First-principles data

W-Co-Ni compound W2CoNi [I4/mmm]; PBEsol+DMFT; largest persistent d-electron local moment in the paramagnet: 0.380 μB; largest instantaneous d-electron local moment: 1.493 μB; quasiparticle mass renormalisation: 1.447
Ir-Co-Pt-Ni compound Ir4CoPtNi2 [P-4m2], 1:1 superlattice; r²SCAN; ΔHf: 0.06 eV per atom
ZnCdAs4 (zinc cadmium arsenide) [P222_1], 2:2 superlattice; PET-MAD-S 1.6+D3(BJ) (machine-learned potential); mean atomic volume: 22.8 Å³/atom
Sc-Hf-Tl-In compound Sc4Hf2TlIn [P4/mmm], 1:1 superlattice; HISS; mean atomic volume: 23.2 Å³/atom